Cd4OS3 [Pmn21] | HSE | p-type Fermi surface complexity factor calculated with the HSE06 hybrid functional: 1.3 | minimum effective mass of holes over all directions at the HSE06 level: 0.62 mₑ | HSE06-calculated hole mass mh along the highest-mass direction: 2.20 mₑ | smallest HSE06 direct gap between the top two valence bands near the band edge: 0.02 eV | assured hole Fermi surface complexity factor (HSE06): 1.3 | assured HSE06 hole DOS effective mass: 1.38 mₑ
GeSiAs2 [P3m1] | HSE | p-type Fermi surface complexity factor calculated with the HSE06 hybrid functional: 1.7 | minimum effective mass of holes over all directions at the HSE06 level: 0.11 mₑ | HSE06-calculated hole mass mh along the highest-mass direction: 0.65 mₑ | smallest HSE06 direct gap between the top two valence bands near the band edge: 1.05 eV | assured hole Fermi surface complexity factor (HSE06): 1.7 | assured HSE06 hole DOS effective mass: 0.34 mₑ
MgAlAsSe [#160] | HSE | p-type Fermi surface complexity factor calculated with the HSE06 hybrid functional: 1.8 | minimum effective mass of holes over all directions at the HSE06 level: 0.34 mₑ | HSE06-calculated hole mass mh along the highest-mass direction: 7.24 mₑ | smallest HSE06 direct gap between the top two valence bands near the band edge: 0.15 eV | assured hole Fermi surface complexity factor (HSE06): 1.8 | assured HSE06 hole DOS effective mass: 0.75 mₑ
Y3AsN4 [R3m] | HSE | p-type Fermi surface complexity factor calculated with the HSE06 hybrid functional: 1.0 | minimum effective mass of holes over all directions at the HSE06 level: 0.36 mₑ | HSE06-calculated hole mass mh along the highest-mass direction: 0.86 mₑ | smallest HSE06 direct gap between the top two valence bands near the band edge: 2.71 eV | assured hole Fermi surface complexity factor (HSE06): 1.0 | assured HSE06 hole DOS effective mass: 0.59 mₑ
CdTc2O8 [P-3m1] | HSE | p-type Fermi surface complexity factor calculated with the HSE06 hybrid functional: 6.1 | minimum effective mass of holes over all directions at the HSE06 level: 3.06 mₑ | HSE06-calculated hole mass mh along the highest-mass direction: 5.71 mₑ | smallest HSE06 direct gap between the top two valence bands near the band edge: 0.00 eV | assured hole Fermi surface complexity factor (HSE06): 3.7 | assured HSE06 hole DOS effective mass: 7.17 mₑ
pyrochlore dysprosium stannate | HSE (remark: without spin-orbit coupling) | p-type Fermi surface complexity factor calculated with the HSE06 hybrid functional: 3.7 | minimum effective mass of holes over all directions at the HSE06 level: 1.79 mₑ | HSE06-calculated hole mass mh along the highest-mass direction: 1.79 mₑ | smallest HSE06 direct gap between the top two valence bands near the band edge: 0.00 eV | assured hole Fermi surface complexity factor (HSE06): 3.7 | assured HSE06 hole DOS effective mass: 4.24 mₑ
Mg2CdAs2 [P-3m1] | HSE | p-type Fermi surface complexity factor calculated with the HSE06 hybrid functional: 9.9 | minimum effective mass of holes over all directions at the HSE06 level: 0.15 mₑ | HSE06-calculated hole mass mh along the highest-mass direction: 1.80 mₑ | smallest HSE06 direct gap between the top two valence bands near the band edge: 0.30 eV | assured hole Fermi surface complexity factor (HSE06): 9.9 | assured HSE06 hole DOS effective mass: 1.82 mₑ
cubic tin telluride | HSE | p-type Fermi surface complexity factor calculated with the HSE06 hybrid functional: 4.0 | minimum effective mass of holes over all directions at the HSE06 level: 0.04 mₑ | HSE06-calculated hole mass mh along the highest-mass direction: 0.04 mₑ | smallest HSE06 direct gap between the top two valence bands near the band edge: 1.84 eV | assured hole Fermi surface complexity factor (HSE06): 4.0 | assured HSE06 hole DOS effective mass: 0.11 mₑ
BeBON [#187] | HSE | p-type Fermi surface complexity factor calculated with the HSE06 hybrid functional: 2.7 | minimum effective mass of holes over all directions at the HSE06 level: 0.72 mₑ | HSE06-calculated hole mass mh along the highest-mass direction: 5.27 mₑ | smallest HSE06 direct gap between the top two valence bands near the band edge: 1.19 eV | assured hole Fermi surface complexity factor (HSE06): 2.7 | assured HSE06 hole DOS effective mass: 1.97 mₑ
CaSn2(OH)6 [#148] | HSE | p-type Fermi surface complexity factor calculated with the HSE06 hybrid functional: 1.8 | minimum effective mass of holes over all directions at the HSE06 level: 0.87 mₑ | HSE06-calculated hole mass mh along the highest-mass direction: 1.56 mₑ | smallest HSE06 direct gap between the top two valence bands near the band edge: 0.02 eV | assured hole Fermi surface complexity factor (HSE06): 1.8 | assured HSE06 hole DOS effective mass: 1.84 mₑ
Be3H2F4 [C2] | HSE | p-type Fermi surface complexity factor calculated with the HSE06 hybrid functional: 5.2 | minimum effective mass of holes over all directions at the HSE06 level: 0.89 mₑ | smallest HSE06 direct gap between the top two valence bands near the band edge: 2.20 eV | assured hole Fermi surface complexity factor (HSE06): 4.4 | assured HSE06 hole DOS effective mass: 5.32 mₑ